According to r2SCAN, monoclinic ordered Sc<sub>0.75</sub>In<sub>0.25</sub>N (C2/m, No. 12) has an elastic Debye temperature of 735.4 K.
According to PBEsol, rhombohedral Co<sub>8</sub>MoNb<sub>2</sub>Ta (R3m, No. 160) (-2% equibiaxial strain in (0001)) has a lattice constant a of 4.583 Å, a lattice constant c of 23.26 Å, a density of 11.00 g/cm³, a mean distance to the nearest neighbour of 2.419 Å, a shortest distance from Nb to its first shell of neighbours of 2.636 Å and a longest distance from Nb to its first shell of neighbours of 2.940 Å.